Computed values

We ran r2SCAN+rVV10 on a Sn atom (bonded to 4 O) of gaseous tetramethoxotin (Sn(OMe)4) (isolated molecule) and found that its d_Sn-O is 1.95 angstrom.
When a Sn atom (bonded to 4 O) of gaseous tetrakis(tert-butoxo)tin (Sn(OtBu)4) (isolated molecule) is calculated with r2SCAN+rVV10, the d_Sn-O is 1.96 angstrom.